## monolayer WS₂, one impact of a neutral 25 eV H atom, incident along the normal, aimed at a point 0.1 Å from the highest W atom, on a line that passes 1.77 Å from S at the top and 1.80 Å from S at the top, slab at 0 K
r²SCAN molecular dynamics results
remark: not checked against measurements; one trajectory, not a mean
substrate broken-bond count (final state): 0.00